Calculated properties

crystal & space group & system & theory & IP [eV] \\
\hline
tetragonal Ge$_{2}$CO$_{2}$ & I$\bar{4}$m2 & 2D slab, N = 5 layers & PBE0@PBE & 8.72 \\